First-principles data

1. α-cristobalite SiO2(101) slab bearing 4.9 single silanols (≡Si-OH) per square nanometer of surface, band of the C-C stretch of CH3 bonded to C (mixed with the C-C stretch of CH2 bonded to C and Si; one mode per cell) at the reacting site after the step O-H* + Si(nPr)(OMe)3 → O-Si(nPr)(OMe)2* + MeOH, 1.6 nm² cell: GGA-PBEsol (remark: not checked against measurements; the product may have lower forms; rough, from few k-points) infrared intensity (per cell, summed over both in-plane directions) 12 km/mol
2. bare Ru(0001), band of the wag of CH2 bonded to C and three Ru (one mode per cell) at the reacting site before the step ZnEt* → Zn* + Et* (earlier: ZnEt2 dissociates at its bond to Et), 1.0 nm² cell: r²SCAN+rVV10 (remark: not checked against measurements) infrared intensity (per cell, field normal to the surface) 0.4 km/mol
3. silicon (111) surface terminated with one OH group per outermost atom, band of the symmetric Si-C stretch of CH3 bonded to Si (mixed with the symmetric Si-O stretch of O bonded to two Si; one mode per cell) at the reacting site after the step O-H* + SiMe3(NMe2) → O-SiMe3* + HNMe2, 1.2 nm² cell: GGA-PBEsol (remark: not checked against measurements; an idealized termination; the product may have lower forms) infrared intensity (per cell, field normal to the surface) 1.1 km/mol
4. β-Si3N4(0001) covered with OH (6.0 nm⁻²) and NH (6.0 nm⁻²), band of the O-H stretch of OH bonded to Si (one mode per cell) at the reacting site after the step O-H* + HfCl4 → O-HfCl3* + HCl, 1.5 nm² cell: GGA-PBEsol (remark: not checked against measurements; the product may have lower forms) infrared intensity (per cell, field normal to the surface) 43 km/mol
5. HfO2(-111) (monoclinic, hydroxylated, terminal OH 2.3/nm², bridging OH 2.3/nm²), band of the Mo-Cl stretch of Cl bonded to Mo (mixed with the Hf-O stretch of O bonded to Hf and Mo; one mode per cell) at the reacting site before the step O-H* + O-MoO2Cl* → (O)2MoO2* + HCl (earlier: MoO2Cl2 binds at O-H and loses Cl as HCl), 1.3 nm² cell: GGA-PBEsol (remark: not checked against measurements; other bonds also changed, which the equation doesn't show) infrared intensity (per cell, field normal to the surface) 0.0 km/mol
6. amorphous InGaZnO4 surface model (OH coverage = 6.9 nm⁻²), band of the O-H stretch of OH bonded to Ga (the lower in wavenumber of 2 such; one mode per cell) at the reacting site after the step O-GaMe2* + H2O → O-GaMe(OH)* + CH4 (earlier: GaMe3 binds at O-H and loses Me as CH4), 1.2 nm² cell: GGA-PBEsol (remark: not checked against measurements; one small patch, and a learned potential made the glass; the product may have lower forms) infrared intensity (per cell, field normal to the surface) 7.3 km/mol
7. hydroxylated α-Al2O3(0001), with 15.3 bridging OH per nm², band of the symmetric Si-C stretch of CH3 bonded to Si (one mode per cell) at the reacting site after the step O-H* + O-SiMe2(NMe2)* → (O)2SiMe2* + HNMe2 (earlier: SiMe2(NMe2)2 binds at O-H and loses NMe2 as HNMe2), 1.4 nm² cell: GGA-PBEsol (remark: not checked against measurements; the product may have lower forms; rough, from few k-points) infrared intensity (per cell, summed over both in-plane directions) 7.0 km/mol